1. wurtzite gallium(III) nitride (P63mc), boron on the gallium site complexed with arsenic on the nitrogen site, charge +2, atom: B with 3 N at 1.53 to 1.55 Å and 1 As at 2.16 Å, part of the defect: PBEsol ΔSCF on r2SCAN geometries (remark: such values missed their lab check, which had only other elements) B 1s binding energy minus that of boron substituting for gallium in charge state 0 0.39 eV
2. wurtzite BeO (P63mc), B on Be's site next to B on Be's site, charge -2, atom: B with 2 O at 1.40 to 1.62 Å, 1 B at 1.53 Å and 2 Be at 1.97 to 1.99 Å, part of the defect: r2SCAN ΔSCF (remark: such values missed their lab check, which had only other elements) B 1s binding energy minus that of boron substituting for beryllium in charge state +1 -6.93 eV, B 1s BE shift due to initial-state effects, relative to the B-on-Be defect at q = +1 -5.85 eV, final-state relaxation contribution to the B 1s BE shift (reference: B on the Be sublattice at charge +1) -1.08 eV